PBEsol gives monoclinic LaBr2Cl in Pm a La–neighbour distance averaged over the 9 closest atoms of 3.033 Å.